Crystal  Symmetry  Case  Functional  Remark  Result
M'-yttrium tantalate  -  Ta interstitial  r2SCAN with HSE06 band edges  -  E(+5/+4) - E_VBM 2.62 eV; E_CBM - E(+5/+4) 3.06 eV; E(+4/+3) - E_VBM 2.96 eV; E_CBM - E(+4/+3) 2.72 eV; E(+3/+2) - E_VBM 3.18 eV; E_CBM - E(+3/+2) 2.49 eV
delafossite copper gallium oxide  -  Ni atom occupying a Cu lattice site  r2SCAN with HSE06 band edges  -  E(+1/0) - E_VBM 0.98 eV; E_CBM - E(+1/0) 1.47 eV; E(0/-1) - E_VBM 2.14 eV; E_CBM - E(0/-1) 0.31 eV
ZnB9N  R-3m  (0001) surface, ending in Zn over 3 B, from the bulk band edges  DFT-HSE06  -  E_vac − E_VBM 5.20 eV
ZrO2  P42/nmc  Co on Zr's site  DD-RSH-CAM  further charges may be stable  ZPL of the conduction-band-to-defect transition (initial charge state -1) 4.15 eV; reorganisation energy λ for electron capture by a centre of charge -1 1.37 eV; mean phonon energy of the q → q − 1 electron-capture transition with q = -1 68 meV; lower bound on the electron–phonon coupling strength (Huang–Rhys S) for electron capture at defect charge -1 20.2; classical activation energy for non-radiative electron capture by a centre of charge -1 1.41 eV; PL peak position for radiative electron capture by the -1 charge state 2.78 eV